{"formula": "Cu", "sg": "No. 225", "case": "pair of substitutional germanium (replacing copper) and interstitial oxygen atoms, 108-atom host supercell", "xc": "PBEsol on rescaled r²SCAN geometries", "remark": "not checked against measurements", "binding energy of the lowest-energy configuration found (positive = attractive) [eV]": -0.002}